{"formula": "InAgPCl", "sg": "P3m1, no. 156", "case": "(10-10)-plane biaxial strain: +4.5%, cell clamped out of plane", "xc": "DFT-PBE", "average nearest-neighbor distance [Å]": 2.481, "minimum first-shell coordination distance d_min of Cl [Å]": 2.545, "longest center-to-vertex distance in the Cl coordination polyhedron [Å]": 3.271}
{"formula": "Si5C3", "sg": "Cm", "xc": "DFT (r2SCAN)", "minimum first-shell coordination distance d_min of Si [Å]": 1.871, "longest center-to-vertex distance in the Si coordination polyhedron [Å]": 2.271}